According to HSE06, the H_{i}-O_{i} associate in bixbyite indium sesquioxide (spin-polarized, total moment 1 μB at charge state +2 and 0 μB at charge state +1, not the lowest-energy structure but a metastable one at charge state +2) (remark: the pair isn't bound at some charges; the host itself traps this carrier about as well) has a transition level above valence band (+2/+1) of 0.24 eV and a transition level below conduction band (+2/+1) of 2.36 eV.

At the r²SCAN with HSE06 band edges level, Pt_{In} in ordered In0.5Al0.5P (P-4m2) (remark: spin-orbit coupling matters here, and is left out; less sure for a partly filled d or f shell) shows a transition level above valence band (+1/0) of 0.56 eV, a transition level below conduction band (+1/0) of 1.71 eV, a transition level above valence band (0/-1) of 1.12 eV, a transition level below conduction band (0/-1) of 1.14 eV, a transition level above valence band (-1/-2) of 1.72 eV and a transition level below conduction band (-1/-2) of 0.55 eV.

At the DD-r²SCAN level, Ni_{Mg} in magnesia (MgO) (Fm-3m) (μ_tot(q = 0) = 2 μB, μ_tot(q = -1) = 1 μB) shows a transition level above valence band (0/-1) of 7.13 eV and a transition level below conduction band (0/-1) of 1.49 eV.

According to r²SCAN with HSE06 band edges, B_{O} in rutile germanium oxide (remark: an unsure finite-size correction; the host's gap may be too narrow; the carriers probably lie mostly on the host's atoms) has a transition level above valence band (+5/+3) of 1.65 eV and a transition level below conduction band (+5/+3) of 2.10 eV.

According to G0W0 from r²SCAN + r²SCAN relaxation energies, Ir_{Al} in Al7BN8 (Cm) (atomically ordered alloy, substitution at the 4b Wyckoff site, 4 neighbouring N atoms, average site–N distance 1.90 Å) (remark: spin-orbit coupling matters here, and is left out; less sure for a partly filled d or f shell; an unsure finite-size correction; the host's gap may be too narrow; not converged with the cell's size; not checked against measurements) has a transition level above valence band (+3/+2) of 0.60 eV and a transition level above valence band (-3/-4) of 4.82 eV.

At the r²SCAN+rVV10 with HSE06 band edges level, C_{Al} in ordered AlSb0.75As0.25 (P-43m) (ordered alloy) (remark: spin-orbit coupling matters here, and is left out; this method missed its lab check) shows a transition level above valence band (+1/0) of 0.75 eV, a transition level below conduction band (+1/0) of 0.67 eV, a transition level above valence band (0/-1) of 1.10 eV and a transition level below conduction band (0/-1) of 0.33 eV.

At the HISS level, the Be_{Ga}-V_{Ga} associate in hexagonal gallium(III) nitride (μ_tot(q = -2) = 2 μB, μ_tot(q = -3) = 1 μB) (remark: the pair isn't bound at some charges; this method missed its lab check) shows a transition level above valence band (-2/-3) of 2.60 eV and a transition level below conduction band (-2/-3) of 1.46 eV.

According to HISS, Au on Zr's site in monoclinic ZrO2 (P21/c) (net spin 1 μB at charge 0 and 0 μB at charge -1) (remark: one charge is never the lowest (negative U); this method missed its lab check) has a transition level above valence band (0/-1) of 1.67 eV and a transition level below conduction band (0/-1) of 4.46 eV.

At the DD-r²SCAN level, B_{i} in α-quartz silicon dioxide (P3221) (spin-polarized, total moment 0 μB at charge state +1 and 1 μB at charge state 0, not the lowest-energy structure but a metastable one at charge state +1) (remark: one charge is never the lowest (negative U)) shows a transition level above valence band (+1/0) of 6.30 eV and a transition level below conduction band (+1/0) of 4.28 eV.

At the G0W0 from r²SCAN + r²SCAN relaxation energies level, Li_{C} in silicon carbodiimide nitride (Si2CN4) (Aea2) (remark: an unsure finite-size correction; the host's gap may be too narrow; not converged with the cell's size; not checked against measurements) shows a transition level above valence band (+3/+2) of 1.65 eV.

At the DD-r²SCAN level, the C_{O}-V_{O} associate in baddeleyite-type hafnium dioxide (on O bonded to 4 Hf at 2.20 Å on average and O bonded to 3 Hf at 2.08 Å on average, magnetization 1 μB per cell at charge +3 and 0 μB per cell at charge +2, not the lowest-energy form at charge +3) (remark: it has rearranged away from the named sites; one charge is never the lowest (negative U)) shows a transition level above valence band (+3/+2) of 2.53 eV and a transition level below conduction band (+3/+2) of 4.06 eV.

At the HSE06 level, B on Al's site next to a vacancy of N in wurtzite AlN (P63mc) (net spin 0 μB at charge +1 and 1 μB at charge 0) shows a transition level above valence band (+1/0) of 4.64 eV and a transition level below conduction band (+1/0) of 0.96 eV.